Formula & Theory & Remark & Result \\
\hline
loss of SiCl$_{3}$ from cyclo[C(CH$_{3}$)(SiCl$_{3}$)CHCHCHCH](a) to give MeCp(a) + SiCl$_{3}$(a) on PtSi (Si-terminated (011) surface, cell edges b < a < c) & harmonic transition-state theory on r²SCAN+rVV10//rev-vdW-DF2 & the same calculation in rev-vdW-DF2 missed its lab check on barriers; further bonds break past the saddle & log10 of the forward rate constant in s⁻¹ (200 °C) -9.8; log10 of the forward rate constant in s⁻¹ (300 °C) -5.6; log10 of the forward rate constant in s⁻¹ (400 °C) -2.6; log10 of the backward rate constant in s⁻¹ (300 °C, per site at unit coverages) -12.8; log10 of the reaction probability per collision from the gas (300 °C) -6.0 \\
decomposition of adsorbed BHOH to adsorbed BH and adsorbed OH on the Ru(0001) surface & harmonic transition-state theory on rev-vdW-DF2 & this method missed its lab check on barriers; a bond is so stretched that an adsorbate may be little more than its pieces & log10 of the forward rate constant in s⁻¹ (200 °C) -5.6; log10 of the forward rate constant in s⁻¹ (300 °C) -2.5; log10 of the forward rate constant in s⁻¹ (400 °C) -0.3 \\